Computed values

Within GGA-PBEsol, the Pt₂AuAg₈(100) surface in C2/m, monoclinic (21.0 Å film) is found to have a computed bandgap energy of 0.0 eV.

Within LDA, a film, in (100) orientation, of CaCu₉Cd₂ (about 8 Å thick, with Ag for the outermost Cd) is found to have a computed bandgap energy of 0.0 eV.

Within HSE06, the ScInAl(11-20) surface in P-6m2, hexagonal (13.9 Å film) is found to have a computed bandgap energy of 0.0 eV.

A sheet of ZrS2 in R-3m (2 layers) was studied in HISS, where its computed bandgap energy equals 2.3 eV. In the lab, bulk ZrS2 (P-3m1) shows a band gap of 1.7 eV.

Within HSE06, the Y₃GaSi₃(100) surface in Imm2, orthorhombic (9.7 Å film) is found to have a computed bandgap energy of 0.0 eV.

Within HSE06+D3, ordered Sc₂Se₁.₅Te₀.₂₅S₁.₂₅ in P2/m, monoclinic is found to have a computed bandgap energy of 1.9 eV.

the fluorite-type NiSi₂(311) surface (4.9 Å film) was studied in HSE06, where its computed bandgap energy equals 0.0 eV.

Within HSE06, a film, in (101) orientation, of Sr₃Ca₄ (about 9 Å thick ({710} on the underlying cubic axes), with Ba for the outermost Ca) is found to have a computed bandgap energy of 0.0 eV.

Within TPSS, NbVAu in Cmmm, orthorhombic is found to have a computed bandgap energy of 0.0 eV.

Within HSE06, Zr₃Pt₄As₄ in I-42m, tetragonal is found to have a computed bandgap energy of 1.0 eV.

Within HSE06, NbCoPb in F-43m, cubic is found to have a computed bandgap energy of 1.3 eV.

Within HSE06, the BiAlTe₃(010) surface in P2₁/m, monoclinic (16.6 Å film) is found to have a computed bandgap energy of 1.5 eV.

Within GGA-PBEsol, Pd₆Au₅In in Immm, orthorhombic is found to have a computed bandgap energy of 0.0 eV.

Within HISS, TaNbMoMn in P4mm, tetragonal is found to have a computed bandgap energy of 0.0 eV.

Rb in I4/mmm, tetragonal was studied in HISS, where its computed bandgap energy equals 0.0 eV. Experiment gives Rb (Im-3m) a band gap of 0 eV (a metal, no gap).

Within r²SCAN, the LaPdZnGe₂(100) surface in I-4m2, tetragonal (4.2 Å film) is found to have a computed bandgap energy of 0.0 eV.

Within HSE06+D3(BJ), Ti₂Sn₃SSe₉ in Cm, monoclinic is found to have a computed bandgap energy of 0.0 eV.

Within HISS, TiNi₄P₂ in P4₂/mnm, tetragonal is found to have a computed bandgap energy of 0.0 eV.

the Sc₄AsS₃(100) surface in I4/mmm, tetragonal (10.4 Å film) was studied in r2SCAN+D3(BJ)-ATM, where its computed bandgap energy equals 0.0 eV.

Within GGA-PBEsol, the Sr₃BeN₂O(110) surface in P4/mmm, tetragonal (10.6 Å film) is found to have a computed bandgap energy of 0.9 eV.

Within rev-vdW-DF2, 1T-TiSSe is found to have a computed bandgap energy of 0.0 eV.

LaB₈ in P6/mmm, hexagonal was studied in optPBE-vdW, where its computed bandgap energy equals 0.0 eV.

CuHg₂AlTe₄ in Pmn2₁, orthorhombic was studied in HSE06, where its computed bandgap energy equals 1.0 eV.

Within r²SCAN, a film, in (110) orientation, of Nb₄W₃Mo₄ (about 9 Å thick (on the ordered crystal's own axes), with Cr for the outermost W) is found to have a computed bandgap energy of 0.0 eV.